{"compound": "intermediate of the gas-phase oxidative addition NbCp(CO)3 + CH4 → NbH(CH3)Cp(CO)3", "system": "singlet, containing both reactant and product bonds, off the reaction pathway", "method": "ωB97X-D3(BJ)", "C–H distance (bond broken in the reaction) [Å]": 1.12, "MBO of the C–H bond that breaks in the reaction": 0.86, "Nb–C distance (bond formed in the reaction) [Å]": 2.76, "Nb-C Mayer bond order (bond formed by the reaction)": 0.24, "Nb–H distance (bond formed in the reaction) [Å]": 2.23, "Nb-H Mayer bond order (bond formed by the reaction)": 0.10}
{"compound": "gas-phase abstraction Rh(EtCp)(chd) + CH3 → Rh(cyclo[CH2CHCHCHCHCH])(EtCp) + CH4", "system": "chd: 1,3-cyclohexadiene", "method": "ωB97X-D3(BJ)", "first reactant's reacting C–H bond length [Å]": 1.11, "MBO(C–H) for the reacting bond in the first reactant": 0.94, "Hirshfeld charge of Rh in the first reactant [e]": 0.33, "Hirshfeld atomic charge of the carbon at the reaction centre in the first reactant [e]": -0.08}
{"compound": "the gas-phase abstraction Ga(C2H5)3 + NH2 → Ga(C2H4)(C2H5)2 + NH3", "method": "ωB97X-D3(BJ)", "first reactant's reacting C–H bond length [Å]": 1.10, "MBO(C–H) for the reacting bond in the first reactant": 0.97, "Hirshfeld charge of Ga in the first reactant [e]": 0.50, "Hirshfeld atomic charge of the carbon at the reaction centre in the first reactant [e]": -0.13}
{"compound": "the gas-phase abstraction Ru(CH2CHCHCH2)(PhEt) + O → Ru(cyclo[C(CH2CH2)CHCHCHCHCH])(CH2CHCHCH2) + OH", "system": "PhEt: ethylbenzene", "method": "ωB97X-D3(BJ)", "first reactant's reacting C–H bond length [Å]": 1.10, "MBO(C–H) for the reacting bond in the first reactant": 0.97, "Hirshfeld charge of Ru in the first reactant [e]": 0.32, "Hirshfeld atomic charge of the carbon at the reaction centre in the first reactant [e]": -0.12}
{"compound": "reactant complex of the gas-phase abstraction Ru(C2H5)Cp(CO)2 + Cl → Ru(CH3CH)Cp(CO)2 + HCl", "system": "multiplicity = 2", "method": "ωB97X-D3(BJ)", "C–H distance (bond broken in the reaction) [Å]": 1.10, "MBO of the C–H bond that breaks in the reaction": 0.93, "Cl–H distance (bond formed in the reaction) [Å]": 2.71, "Cl-H Mayer bond order (bond formed by the reaction)": 0.00}
{"compound": "gas-phase abstraction Mo((CH3)3CN)2(N(CH3)2)2 + CH3 → Mo(CH3C(CH2)(CH3)N)((CH3)3CN)(N(CH3)2)2 + CH4", "method": "ωB97X-D3(BJ)", "r_C–H (new bond in product 2) [Å]": 1.10, "MBO(C–H) for the new bond in the second product": 1.00, "q_Hirshfeld(C) in product 2 [e]": -0.17}
{"compound": "Ru", "space_group": "P6₃/mmc", "system": "C-H pair (interstitial C and interstitial H), 96-atom host supercell", "method": "DFT-r2SCAN", "C–H interatomic distance (most energetically favourable geometry identified) [Å]": 4.26}
{"compound": "gas-phase abstraction Hf(N(CH3)2)3Cp + H → Hf(CH3NCH2)(N(CH3)2)2Cp + H2", "method": "ωB97X-D3(BJ)", "first reactant's reacting C–H bond length [Å]": 1.11, "MBO(C–H) for the reacting bond in the first reactant": 0.95, "Hirshfeld charge of Hf in the first reactant [e]": 0.63, "Hirshfeld atomic charge of the carbon at the reaction centre in the first reactant [e]": -0.07}
{"compound": "gas-phase abstraction Ru(cod)(CO)3 + NH2 → Ru(cyclo[CH2CH2CHCHCH2CHCHCH])(CO)3 + NH3", "system": "cod: 1,5-cyclooctadiene", "method": "ωB97X-D3(BJ)", "first reactant's reacting C–H bond length [Å]": 1.10, "MBO(C–H) for the reacting bond in the first reactant": 0.94, "Hirshfeld charge of Ru in the first reactant [e]": 0.27, "Hirshfeld atomic charge of the carbon at the reaction centre in the first reactant [e]": -0.07}
{"compound": "transition state of the gas-phase abstraction Mo((CH3)3CN)2(N(CH3)2)2 + H → Mo((CH3)3CN)2(CH3NCH2)(N(CH3)2) + H2", "system": "doublet pathway", "method": "ωB97X-D3(BJ)", "C···H separation in the bond undergoing cleavage [Å]": 1.25, "C-H Mayer bond order (breaking bond)": 0.64, "r_H–H (bond being formed) [Å]": 1.09, "Mayer bond index of the incipient H–H bond": 0.32}